DFT (PBEsol) run on MgMoCu2 [P4/mmm] (remark: doubtful) finished: ρ(300 K) = 12.2 micro-ohm cm
DFT (PBEsol) run on zirconium titanium silicide (ZrTiSi) [No. 46] finished: ρ(300 K) = 26.2 micro-ohm cm